We ran DFT-PBE on GaSc2SbSeTe5 in Pm and found that its formation energy from the elements is -0.7 eV/atom.

We ran DFT-PBEsol on BaSr2Ti3O9 in P-3m1 (remark: doubtful: it includes the strain energy of another functional's geometry) and found that its formation energy from the elements is -3.2 eV/atom.

We ran AM05 on PdPt3 in Pm-3m (remark: doubtful: it includes the strain energy of another functional's geometry) and found that its formation energy from the elements is 0.0 eV/atom.

When In2AlGaTe4 in P3m1 is calculated with DFT (LDA), the formation energy from the elements is -0.3 eV/atom.

We ran DFT-PBEsol on Pd2GeSi in Pmn2_1 (remark: doubtful: it includes the strain energy of another functional's geometry) and found that its formation energy from the elements is -0.6 eV/atom.

When half-Heusler TiPtGe in F-43m is calculated with rSCAN (remark: doubtful: it includes the strain energy of another functional's geometry), the formation energy from the elements is -1.0 eV/atom.

When titanium(IV) oxide in P6_222 is calculated with DFT-PBE, the formation energy from the elements is -3.0 eV/atom. In experiments on TiO2 (phase not stated), the formation enthalpy is -944.7 kJ/mol (298 K).

We ran PET-MAD-S 1.6 (machine-learned potential) on InBNAs in R3m and found that its formation energy from the elements is -0.2 eV/atom.

When BaPbHfZrO6 in Pmmm is calculated with MACE-MPA-0 (machine-learned potential), the formation energy from the elements is -3.0 eV/atom.

We ran DFT (LDA) on potassium yttrium tetrafluoride in R-3m and found that its formation energy from the elements is -3.9 eV/atom.

We ran DFT-PBE on Pd4Au3Ag2In3 in Imm2 and found that its formation energy from the elements is -0.3 eV/atom.

When tin difluoride in Fm-3m is calculated with DFT-PBEsol, the formation energy from the elements is -2.2 eV/atom. In the lab, SnF2 (monoclinic, C2/c) shows a formation enthalpy of -649 kJ/mol.

When Hf2Nb4C5 in C2 is calculated with PET-OMat-S (machine-learned potential), the formation energy from the elements is -0.7 eV/atom.

We ran DFT (LDA) on MnVO4 in Cmcm and found that its formation energy from the elements is -2.3 eV/atom.

We ran DFT-PBEsol on Fe4HfMnO8 in F-43m (remark: not the ground state) and found that its formation energy from the elements is -1.6 eV/atom.

When VCr3 in Fm-3m is calculated with BLYP, the formation energy from the elements is 0.0 eV/atom.